DFT results

SrNiGeN in P4/nmm, No. 129 / DFT (r2SCAN) / unscreened plasma energy of free electrons 2.97 eV / least unscreened plasma energy over polarisations 2.03 eV / lowest plasmon 13.97 eV / sunlight absorbed by an opaque piece 60 % / daylight through a 10 nm film 47 % / width of hyperbolic range 0.00 eV
TmNi4As2 in P42/mnm / DFT (r2SCAN) (remark: metallic, and in good metals electrons carry most of the heat) / bulk over shear modulus 2.39 / longitudinal sound speed 5.17 km/s / transverse sound speed 2.68 km/s / mean sound speed 3.00 km/s / Debye temperature 374 K / minimum lattice thermal conductivity 1.0 W/(m K)
Ti2Nb3Ge3 in Cmcm / DFT (r2SCAN) / volume 16.3 Å³/atom
MnCoGe in P4/nmm / DFT (r2SCAN) / reflectance (450 nm) 51 % / reflectance (550 nm) 53 % / reflectance (633 nm) 58 % / reflectance (650 nm) 58 %
Cs3Ag2PdCl9 in P-3m1, No. 164 / r2SCAN+rVV10 / permittivity at 633 nm (ε1) -1.1 / permittivity at 633 nm (ε2) 3.2
Zr3PSe3 in P21/m, No. 11 / DFT (r2SCAN) / formation energy -1.59 eV/atom
SrV2O6 in P-31m / DFT (r2SCAN) / mean electron effective mass 1.80 m_e
YCo2RhB2 in Cmmm, No. 65 / DFT (r2SCAN) / resistivity times mean free path along worst axis 42.3 ×10⁻¹⁶ Ω m²
La3BiO6 in R-3, No. 148 / DFT (r2SCAN) / bulk modulus 120 GPa
CsCu2PtCl8 in R-3, No. 148 / hybrid DFT (HSE06) / computed band gap 0.00 eV
orthorhombic Ba2In2O5 / DFT (r2SCAN) / electron mass (along a) 0.26 m_e / electron mass (along b) 0.30 m_e / electron mass (along c) 0.31 m_e
TiCuSn in I4/mmm, No. 139 / DFT (r2SCAN) / computed band gap with spin-orbit coupling 0.00 eV
CaYTeSe in R3m, No. 160 / r2SCAN+rVV10 / band centre from the Fermi level (filled shells, Se 4p) -4.90 eV
MnPd4Ag in Pmmm, No. 47 / DFT (r2SCAN) / states at the Fermi level 0.39 per eV per atom
GeOSe in C2 / r2SCAN+rVV10 / electron mass within layers 0.70 m_e / electron density of states mass 0.96 m_e / effective density of conduction states at 300 K 2.4e+19 per cm³ / distance to the next conduction band 2.10 eV / hole mass 1.4 m_e / hole mass within layers 1.9 m_e
C18H15NO4 in P-1, No. 2 / r2SCAN+rVV10 shifted to the HSE06 gap / refractive index at long wavelengths 1.89 / electronic permittivity 3.56 / refractive index at 589 nm 2.00 / birefringence at long wavelengths 0.564 / birefringence at 589 nm 0.726 / Abbe number 7.4
VMo2Si in Ama2 / DFT (r2SCAN) / field gradient Vzz (V) -0.80 ×10²¹ V/m² / field gradient's asymmetry (V) 0.61 / quadrupole coupling size (V) 1.00 MHz / highest NQR line (V) 0.206 MHz / field gradient Vzz (Si) 0.56 ×10²¹ V/m² / field gradient's asymmetry (Si) 0.45
U2Co3Si5 in Ibam / DFT (r2SCAN) / mean Bader basin volume (U) 19.0 Å³ / mean Bader basin volume (Co) 13.4 Å³ / mean Bader basin volume (Si) 13.9 Å³
SrZr4N6 in Cmcm, No. 63 / DFT (r2SCAN) / volume 13.4 Å³/atom
ZnSnP2O7 in P-1 / DFT (r2SCAN) / field gradient Vzz (Zn) 7.21 ×10²¹ V/m² / field gradient's asymmetry (Zn) 0.44 / quadrupole coupling size (Zn) 21.3 MHz / highest NQR line (Zn) 6.16 MHz / field gradient Vzz (Sn) -20.4 ×10²¹ V/m² / field gradient's asymmetry (Sn) 0.66
LiBa4Pu3O12 in C2/m, No. 12 / r2SCAN+U / formation energy -3.10 eV/atom
SrMoF6 in R-3, No. 148 / r2SCAN+U / hole mass (in the ab plane) 23 m_e / hole mass (along c) 13 m_e
PbCo(SeO4)2 in C2/m / r2SCAN+U / field gradient Vzz (Se) -1.40 ×10²¹ V/m² / field gradient's asymmetry (Se) 0.66
BaYAgF6 in P-31c, No. 163 / DFT (r2SCAN) / bulk over shear modulus 4.35 / longitudinal sound speed 3.80 km/s / transverse sound speed 1.59 km/s / mean sound speed 1.80 km/s / Debye temperature 200 K / minimum lattice thermal conductivity 0.54 W/(m K)